Calculated properties

reduced-density amorphous InGaZnO₄ (ρ = 5.24 g cm⁻³), nearest metal to an H on metal at interstitial H (charge -1) by LAK on r2SCAN geometries (remark: such values missed their lab check, which had only other elements; a learned potential made the glass; some sites include a lasting rearrangement of the glass; most sites probably have a lower form) -> mean abs(C_Q) of ¹¹⁵In over 10 sites where the atom is In 291 MHz, ¹¹⁵In C_Q magnitude (min. of 10 In sites) 197 MHz, maximum magnitude of the ¹¹⁵In quadrupolar coupling constant C_Q over 10 In sites 443 MHz, variability (1 SD) in the magnitude of the ¹¹⁵In QCC (C_Q) across 10 In-occupied sites 88 MHz, size of the quadrupole coupling C_Q of ¹¹⁵In (mean over the 5 sites where it's bonded to 4 O and 1 H) 321 MHz, size of the quadrupole coupling C_Q of ¹¹⁵In (mean over the 5 sites where it's bonded to 5 O and 1 H) 261 MHz